PBEsol on rescaled r2SCAN geometries run on additional Cl atom in a-TaN, in one cell, at the highest saddle of the easiest endless path, with nearby atoms Ta 2.36, Ta 2.38, N 2.44, Ta 2.44, N 2.50, N 2.57, N 2.64, N 2.68, Ta 2.69 Å away, without zero-point energy (remark: not checked against measurements; the glass itself settled at a saddle, which makes this unsure; for H in metallic glasses such barriers are mostly above the measured ones; a learned potential made the glass) finished: per-atom activation energy of the permeation coefficient with Cl2 gas as the reference state = 3.26 eV